DFT results

| compound | symmetry | system | functional | remark | result |
|---|---|---|---|---|---|
| amorphous Ta2O5 with 4.7 OH per nm² | - | reaction O-H* + MoO2Cl2 → O-MoO2Cl* + HCl, 1.27 nm² cell | rev-vdW-DF2//r²SCAN+rVV10 | r2SCAN+rVV10 missed its lab check on barriers; a higher saddle may lie on the way; a lower path may exist; a proton moves first, over the path's highest saddle; one patch of a glass that a learned potential made; the slab has a lower form | transition-state energy of a proton's move on adsorption (relative to the separated reactants) -0.83 eV |
| Ta(NH₃)Br₂ on N-terminated ε-TaN(101̄1) | - | - | optB88-vdW//rev-vdW-DF2 | the same calculation in rev-vdW-DF2 missed its lab check; some starts fell apart, so it may be short-lived | formation energy relative to Ta(s), HBr(g), NH₃(g) and H₂(g) -5.19 eV |
| BaSn5 | P6/mmm | r2SCAN structure | DFT-PBEsol | - | ballistic-limit conductance per cross-sectional area, current crossing the (0001) plane 0.288 ×10¹⁵ S/m²; ballistic-limit conductance per cross-sectional area, current crossing the (101̄0) plane 0.662 ×10¹⁵ S/m²; ballistic-limit conductance per cross-sectional area, current crossing the (112̄0) plane 0.675 ×10¹⁵ S/m²; ballistic-limit conductance per cross-sectional area, current crossing the (101̄1) plane 0.594 ×10¹⁵ S/m² |
| sinoite (disilicon dinitride oxide) | - | vacancy-H pair (V(N)–Hᵢ), in its lowest form at each charge | DFT-HSE06 | not checked against measurements | lowest eigenvalue of the elastic dipole tensor in charge state -2, with the Fermi level at the VBM (positive for lattice expansion) -12.7 eV; elastic dipole tensor, middle principal component, q = -2, E_F at VBM, positive if the defect expands the lattice 10.3 eV; most positive principal value of the elastic dipole tensor for charge state -2, Fermi level pinned at the VBM (positive for an expansive defect) 17.2 eV |
| amorphous Ga₂O₃ | - | O atom (bonded to 2 Ga; to 3 Ga without the defect; 1.59 Å from the defect) at interstitial H (charge -1; as a hydroxyl; nearest metals Ga at 2.2 Å, Ga at 2.7 Å, Ga at 3.0 Å, Ga at 3.2 Å and Ga at 3.3 Å) | DFT-r2SCAN | not checked against measurements; a learned potential made the glass; metals trap two of the electrons, and in HSE06 such forms are almost never as stable as charge +1; includes a lasting rearrangement of the glass; without the cell's charged background, about 0.2 eV higher per unit of positive charge; with the core hole its sign may differ | initial-state O 1s binding energy relative to the average for oxygen in the defect-free film -1.33 eV; defect-induced initial-state shift in the O 1s binding energy of the same atom -1.28 eV |
| quartz (silicon(IV) oxide) | P3₂21 | N interstitial, net spin 0 μB at charge -1 and 1 μB at charge -2, in a metastable form at charge -1 | DD-r²SCAN | a lower electronic state was found; one charge is never the lowest (negative U); one vibration describes it poorly; the carrier changes its orbital on the way; such barriers missed their lab check, and real ones can be far lower | classical electron trapping barrier from configuration-coordinate potential energy curves, defect charge -1 before capture 0.40 eV |
| lone Co ad-atom on Cu(110) | - | - | DFT-PBEsol | the same calculation in r2SCAN+rVV10 missed its lab check on metal adatoms | adatom adsorption energy, E_ads = E(slab+atom) − E(slab) − E(atom) -4.135 eV |
| intermediate of the gas-phase ligand exchange Pt(MeCp)(CH3)3 + AlH3 → PtH(MeCp)(CH3)2 + AlH2(CH3) | - | singlet, with both the old and the new bonds | ωB97X-D3(BJ) | - | S − ΣS(free reactants) at 298 K, 1 bar -163.4 J/(mol K); length of the additional Pt-Al bond between the two reactants 2.49 Å; Mayer bond order (MBO) of the additional Pt–Al bond linking the reactants 0.46; length of the additional H-Al bond between the two reactants 1.99 Å; Mayer bond order (MBO) of the additional H–Al bond linking the reactants 0.15; sum of Hirshfeld atomic charges Σq over the fragment from reactant 1 0.14 e |